Formula, System, Functional, Remark, "Mo 3d5/2 BE (vs. E_F, one-point calibration to experiment) [eV]", ΔBE(Mo 3d5/2) vs. the substrate peak [eV], "Mo 3d5/2 CLS in the initial-state approximation, relative to the substrate peak [eV]", "Mo 3d5/2 XPS shift due to final-state effects, measured from the substrate's own peak [eV]"
adsorbate-free Mo(110), "surface Mo atom (bonded to 10 Mo, and to S of the adsorbate; 0.1 Å above the adsorbate-free surface's top heavy atom; one of 2 alike) beside intact adsorbed EtSH, θ = 0.89 nm⁻²", r²SCAN ΔSCF on r²SCAN+rVV10 geometries, "its lab check passed, but had no case like this; at best metastable, as a reacted form is lower", 227.72, -0.17, -0.07, -0.10